Within PBEsol, Cs3RbLi2Sb2 (Pm) is found to have a highest Γ-point phonon frequency of the simulation cell of 432.3 cm-1, a median optical excitation energy of 2.715 eV and an energy of mixing ΔE_mix (reference states: Cs2LiSb and Rb2LiSb, both in space group Cmcm) of 2.316 meV/atom.

Within PBEsol, orthorhombic LaGd2Al3F18 (Immm) is found to have a highest Γ-point phonon frequency of the simulation cell of 656.3 cm-1, a maximum local spin moment of 6.860 μ_B and an energy of mixing ΔE_mix (reference states: LaAlF6 and GdAlF6, both in space group Fm-3m) of 2.725 meV/atom.

Within PBEsol, CaCo2N2 (I4/mcm) is found to have a highest Γ-point phonon frequency of the simulation cell of 1004 cm-1.

Within MACE-MPA-0 (machine-learned potential), trigonal Ba2SrZr2PbO9 (P-3m1) is found to have a highest Γ-point phonon frequency of the simulation cell of 743.4 cm-1.

Within MACE-MPA-0 (machine-learned potential), monoclinic ordered Ga6Te2.5Se0.5S2 (P2/m) is found to have a highest Γ-point phonon frequency of the simulation cell of 160.2 cm-1 and an energy of mixing ΔE_mix (reference states: Ga6Se3S2 and Ga6Te3S2, both in space group R-3m) of 2.018 meV/atom.

monoclinic HfMoO5 (Pm) was studied in PET-MAD-S 1.6 (machine-learned potential), where its highest Γ-point phonon frequency of the simulation cell equals 1017 cm-1.

rhombohedral sodium tungstate (R-3) was studied in r2SCAN, where its highest Γ-point phonon frequency of the simulation cell equals 951.9 cm-1.

K5Li3O4 (P-43m) was studied in MACE-MPA-0 (machine-learned potential), where its highest Γ-point phonon frequency of the simulation cell equals 361.6 cm-1.

Within r2SCAN, triclinic LiTaNb2O8 (P-1) is found to have a highest Γ-point phonon frequency of the simulation cell of 910.5 cm-1 and an energy of mixing ΔE_mix (reference states: LiNb3O8 and LiTa3O8, both in space group P21/c) of -0.134 meV/atom.

Within HSE06, trigonal BaSr2Fe2SnO9 (P-3m1) is found to have a highest Γ-point phonon frequency of the simulation cell of 781.4 cm-1 and a maximum local spin moment of 3.679 μ_B.

monoclinic ordered Sr0.5Ca0.5CrO4 (C2/m) was studied in CHGNet 0.3.0 (machine-learned potential), where its highest Γ-point phonon frequency of the simulation cell equals 846.7 cm-1 and its energy of mixing ΔE_mix (reference states: CaCrO4 and SrCrO4, both in space group Imma) equals 1.549 meV/atom.

Within MACE-MPA-0 (machine-learned potential), orthorhombic thallium gallium disulfide (I222) is found to have a highest Γ-point phonon frequency of the simulation cell of 319.0 cm-1.

monoclinic Ca6Sc2N2Bi3Sb (C2) was studied in PET-OMat-S (machine-learned potential), where its highest Γ-point phonon frequency of the simulation cell equals 460.1 cm-1 and its energy of mixing ΔE_mix (reference states: Ca3ScNSb2 and Ca3ScNBi2, both in space group Immm) equals 0.974 meV/atom.

Within SevenNet-0 (machine-learned potential), tetragonal ordered PuAs0.5P0.5 (P4/mmm) is found to have a highest Γ-point phonon frequency of the simulation cell of 182.1 cm-1 and an energy of mixing ΔE_mix (reference states: PuAs and PuP, both in space group Fm-3m) of 51.43 meV/atom.

orthorhombic Fr9BiSb2 (Immm) was studied in PBEsol, where its highest Γ-point phonon frequency of the simulation cell equals 64.17 cm-1 and its energy of mixing ΔE_mix (reference states: Fr3Bi and Fr3Sb, both in space group Fm-3m) equals 0.257 meV/atom.

BaSr3Ca2Tc2O12 (P-4) was studied in SevenNet-0 (machine-learned potential), where its highest Γ-point phonon frequency of the simulation cell equals 737.9 cm-1 and its energy of mixing ΔE_mix (reference states: Ba2CaTcO6 and Sr2CaTcO6, both in space group I4/m) equals 6.438 meV/atom.

Within PET-OMat-S (machine-learned potential), monoclinic FeRu3P4 (C2) is found to have a highest Γ-point phonon frequency of the simulation cell of 425.0 cm-1.

Within MACE-MPA-0 (machine-learned potential), YAsO4 (P6222) is found to have a highest Γ-point phonon frequency of the simulation cell of 913.4 cm-1.

orthorhombic K2Au4AsPSe8 (P222) was studied in PBEsol, where its highest Γ-point phonon frequency of the simulation cell equals 409.8 cm-1, its median optical excitation energy equals 3.671 eV and its energy of mixing ΔE_mix (reference states: KAu2PSe4 and KAu2AsSe4, both in space group I222) equals 0.115 meV/atom.

tetragonal Cu4Sn (P4/nbm) was studied in PET-OMAD-S (machine-learned potential), where its highest Γ-point phonon frequency of the simulation cell equals 270.4 cm-1.

monoclinic ordered Ba0.5Sr0.5HfO3 (Pm) was studied in PBEsol, where its highest Γ-point phonon frequency of the simulation cell equals 779.0 cm-1.

SnAgAuInBi (P3m1) was studied in PET-MAD-S 1.6 (machine-learned potential), where its highest Γ-point phonon frequency of the simulation cell equals 173.7 cm-1.

Within SevenNet-l3i5 (machine-learned potential), orthorhombic Nb4CoRh3 (Fmm2) is found to have a highest Γ-point phonon frequency of the simulation cell of 196.3 cm-1.

Within PET-OMat-S (machine-learned potential), tetragonal ordered Ge0.5Sn0.5Se0.125S0.125Te0.75 (I4mm) is found to have a highest Γ-point phonon frequency of the simulation cell of 208.1 cm-1.